Simulation summary

With PBEsol, we obtain for an ultrathin sheet of ordered Hf₀.₅Ti₀.₅NCl (on the lattice of HfZrN2Cl2) a nearest-neighbor distance averaged over all atoms of 2.255 Å, a thickness between the outermost atoms of 5.869 Å and a mean distance d_avg of the 4 nearest atoms from the Ti site of 2.064 Å.
With revPBE, we obtain for ordered Hg₀.₅Zn₀.₅S₀.₅Te₀.₅ (P3m1) (-0.75% biaxial strain in the (0001) plane) a V/N of 29.3 Å³ per atom.